First-principles data

r2SCAN+rVV10 predicts that the etch step (*NH)(*O)SiF2 + HF(g) + HF(g) → (*O)SiF3···*NH2 + HF(g) (HF adding across the Si-N back bond, with a second HF as the proton's relay; once the site has reacted with 1 HF) on amorphous Si2N2O with NH2, OH and NH surface densities of 1.7, 3.4 and 3.4 nm⁻², respectively (Si–F = 1.58/1.60 Å, Si–O = 1.62 Å and Si–N = 1.68 Å at the reacting Si before the step, 1.18 nm² supercell) (remark: one patch of a glass that a learned potential made; one site of one small amorphous model; the surface is metastable, as it has a lower form) has a transition-state Hirshfeld charge of the reacting nitrogen atom of -0.19 e.